{"formula": "LiCrH2", "sg": "#12", "xc": "DFT-r2SCAN", "volume per atom [Å³ per atom]": 8.6}